PBEsol predicts that cubic intermetallic MnAu₂Sn (space group Fm3̄m) (uniaxial strain ∥ [111]: -1.5%) has a magnetic moment of 1.04 Bohr magnetons per atom.

PBEsol gives tetragonal C1 Fe2 Sn1 V1 (space group P4/mmm) (remark: not the ground state) a magnetic moment of 0.63 Bohr magnetons per atom.

HSE06 predicts that Ti2Re2S3Te5 (space group P3m1) (remark: doubtful) has a magnetic moment of 0.10 Bohr magnetons per atom.

r2SCAN gives orthorhombic Cl3 F1 K2 V1 (space group Immm) (antiferromagnetic order between adjacent (001) planes) a magnetic moment of 0.00 Bohr magnetons per atom.